{"formula": "Cu3Mg2Pt", "sg": "R-3m, rhombohedral", "xc": "r2SCAN", "ε″ (interband, 3 eV)": 8.5, "ε″ (interband, 5 eV)": 5.1}
{"formula": "FeHf2Rh", "sg": "P4/mmm, tetragonal", "xc": "r2SCAN", "ε″ (interband, 0.5 eV)": 38, "ε″ (interband, 0.75 eV)": 30, "ε″ (interband, 1 eV)": 24, "ε″ (interband, 1.25 eV)": 20, "ε″ (interband, 1.5 eV)": 23, "ε″ (interband, 2 eV)": 20}
{"formula": "AlNb4Ti", "sg": "P21/m, monoclinic", "xc": "r2SCAN", "ε″ (interband, 3 eV)": 17, "ε″ (interband, 5 eV)": 12}
{"formula": "AuCa2Pt4Si3", "sg": "P-4m2, tetragonal", "xc": "r2SCAN", "ε″ (interband, 3 eV)": 8.2, "ε″ (interband, 5 eV)": 6.0}
{"formula": "SbZn6", "sg": "P4/mmm, tetragonal", "xc": "r2SCAN", "ε″ (interband, 3 eV)": 17, "ε″ (interband, 5 eV)": 2.8}
{"formula": "BiSe5Sn4", "sg": "I4, tetragonal", "xc": "r2SCAN+rVV10", "ε″ (interband, 0.5 eV)": 22, "ε″ (interband, 0.75 eV)": 18, "ε″ (interband, 1 eV)": 18, "ε″ (interband, 1.25 eV)": 24, "ε″ (interband, 1.5 eV)": 29, "ε″ (interband, 2 eV)": 38}
{"formula": "MgCuAu3", "sg": "C2/c", "xc": "r2SCAN", "ε″ (interband, 3 eV)": 7.1, "ε″ (interband, 5 eV)": 4.9}
{"formula": "ordered Y3AuSe1.5S0.5", "sg": "C2/m, monoclinic", "xc": "r2SCAN", "ε″ (interband, 3 eV)": 4.6, "ε″ (interband, 5 eV)": 6.9}
{"formula": "AsLaNi2Sb", "sg": "P4/nmm, tetragonal", "xc": "r2SCAN", "ε″ (interband, 0.5 eV)": 60, "ε″ (interband, 0.75 eV)": 48, "ε″ (interband, 1 eV)": 31, "ε″ (interband, 1.25 eV)": 18, "ε″ (interband, 1.5 eV)": 16, "ε″ (interband, 2 eV)": 16}
{"formula": "Ga5Pd", "sg": "P21/m, monoclinic", "xc": "r2SCAN", "ε″ (interband, 0.5 eV)": 83, "ε″ (interband, 0.75 eV)": 58, "ε″ (interband, 1 eV)": 59, "ε″ (interband, 1.25 eV)": 50, "ε″ (interband, 1.5 eV)": 39, "ε″ (interband, 2 eV)": 34}
{"formula": "CaIr9Y2", "sg": "R-3m, rhombohedral", "xc": "r2SCAN", "ε″ (interband, 3 eV)": 16, "ε″ (interband, 5 eV)": 7.5}
{"formula": "La5GeS4", "sg": "I4/m", "xc": "r2SCAN+rVV10", "ε″ (interband, 3 eV)": 4.7, "ε″ (interband, 5 eV)": 4.6}
{"formula": "C3Ti2W", "sg": "C2/m, monoclinic", "xc": "r2SCAN", "ε″ (interband, 0.5 eV)": 83, "ε″ (interband, 0.75 eV)": 51, "ε″ (interband, 1 eV)": 22, "ε″ (interband, 1.25 eV)": 13, "ε″ (interband, 1.5 eV)": 11, "ε″ (interband, 2 eV)": 10}
{"formula": "Ir5NbTi6", "sg": "Cmmm, orthorhombic", "xc": "r2SCAN", "ε″ (interband, 3 eV)": 17, "ε″ (interband, 5 eV)": 14}
{"formula": "AgScSn", "sg": "F-43m, cubic", "xc": "r2SCAN", "ε″ (interband, 0.5 eV)": 0.26, "ε″ (interband, 0.75 eV)": 0.13, "ε″ (interband, 1 eV)": 13, "ε″ (interband, 1.25 eV)": 18, "ε″ (interband, 1.5 eV)": 19, "ε″ (interband, 2 eV)": 22}
{"formula": "Ba2MgIn2Bi4", "sg": "C2/m", "xc": "r2SCAN+rVV10", "ε″ (interband, 3 eV)": 17, "ε″ (interband, 5 eV)": 6.1}
{"formula": "Ge2La3NiSn3", "sg": "P-62m, hexagonal", "xc": "r2SCAN", "ε″ (interband, 0.5 eV)": 90, "ε″ (interband, 0.75 eV)": 44, "ε″ (interband, 1 eV)": 27, "ε″ (interband, 1.25 eV)": 25, "ε″ (interband, 1.5 eV)": 30, "ε″ (interband, 2 eV)": 25}
{"formula": "Ga2NiRhSr", "sg": "I-4m2, tetragonal", "xc": "r2SCAN", "ε″ (interband, 0.5 eV)": 50, "ε″ (interband, 0.75 eV)": 40, "ε″ (interband, 1 eV)": 26, "ε″ (interband, 1.25 eV)": 25, "ε″ (interband, 1.5 eV)": 26, "ε″ (interband, 2 eV)": 16}
{"formula": "Cu3La2Zn6", "sg": "P-62m, hexagonal", "xc": "r2SCAN", "ε″ (interband, 3 eV)": 10, "ε″ (interband, 5 eV)": 5.0}
{"formula": "Pt2Rh2Zn", "sg": "C2/m, monoclinic", "xc": "r2SCAN", "ε″ (interband, 0.5 eV)": 103, "ε″ (interband, 0.75 eV)": 87, "ε″ (interband, 1 eV)": 74, "ε″ (interband, 1.25 eV)": 71, "ε″ (interband, 1.5 eV)": 65, "ε″ (interband, 2 eV)": 37}
{"formula": "Pt5RhZn6", "sg": "P2/m, monoclinic", "xc": "r2SCAN", "ε″ (interband, 3 eV)": 11, "ε″ (interband, 5 eV)": 6.3}
{"formula": "CuZn2", "sg": "Pnma, orthorhombic", "xc": "r2SCAN", "ε″ (interband, 3 eV)": 20, "ε″ (interband, 5 eV)": 4.2}
{"formula": "Ca2CuGa2", "sg": "C2/m, monoclinic", "xc": "r2SCAN", "ε″ (interband, 0.5 eV)": 80, "ε″ (interband, 0.75 eV)": 46, "ε″ (interband, 1 eV)": 30, "ε″ (interband, 1.25 eV)": 21, "ε″ (interband, 1.5 eV)": 18, "ε″ (interband, 2 eV)": 15}
{"formula": "Ni2TaGa", "sg": "Fm-3m", "xc": "r2SCAN", "ε″ (interband, 0.5 eV)": 23, "ε″ (interband, 0.75 eV)": 29, "ε″ (interband, 1 eV)": 27, "ε″ (interband, 1.25 eV)": 21, "ε″ (interband, 1.5 eV)": 15, "ε″ (interband, 2 eV)": 12}
{"formula": "ordered Ba0.5Sr0.5AgBi", "sg": "P-3m1, trigonal", "xc": "r2SCAN+rVV10", "ε″ (interband, 3 eV)": 12, "ε″ (interband, 5 eV)": 6.2}
{"formula": "AlAu4Ti", "sg": "C2/m, monoclinic", "xc": "r2SCAN", "ε″ (interband, 0.5 eV)": 34, "ε″ (interband, 0.75 eV)": 29, "ε″ (interband, 1 eV)": 27, "ε″ (interband, 1.25 eV)": 28, "ε″ (interband, 1.5 eV)": 30, "ε″ (interband, 2 eV)": 26}
{"formula": "Ba3Pt3Zn2", "sg": "Cmcm, orthorhombic", "xc": "r2SCAN", "ε″ (interband, 0.5 eV)": 35, "ε″ (interband, 0.75 eV)": 35, "ε″ (interband, 1 eV)": 28, "ε″ (interband, 1.25 eV)": 18, "ε″ (interband, 1.5 eV)": 15, "ε″ (interband, 2 eV)": 12}
{"formula": "CaMgPtIn", "sg": "Cmc21", "xc": "r2SCAN", "ε″ (interband, 3 eV)": 11, "ε″ (interband, 5 eV)": 3.6}
{"formula": "Ho4Sb3", "sg": "I-43d", "xc": "r2SCAN+rVV10", "ε″ (interband, 0.5 eV)": 87, "ε″ (interband, 0.75 eV)": 15, "ε″ (interband, 1 eV)": 11, "ε″ (interband, 1.25 eV)": 18, "ε″ (interband, 1.5 eV)": 15, "ε″ (interband, 2 eV)": 11}
{"formula": "Al3CoCu2Hf2Zr", "sg": "Amm2, orthorhombic", "xc": "r2SCAN", "ε″ (interband, 0.5 eV)": 60, "ε″ (interband, 0.75 eV)": 38, "ε″ (interband, 1 eV)": 35, "ε″ (interband, 1.25 eV)": 26, "ε″ (interband, 1.5 eV)": 24, "ε″ (interband, 2 eV)": 20}
{"formula": "AuSiYb", "sg": "Imm2, orthorhombic", "xc": "r2SCAN", "ε″ (interband, 3 eV)": 15, "ε″ (interband, 5 eV)": 8.5}
{"formula": "B2Hf2Ru5Sb", "sg": "P4/mbm, tetragonal", "xc": "r2SCAN", "ε″ (interband, 3 eV)": 22, "ε″ (interband, 5 eV)": 12}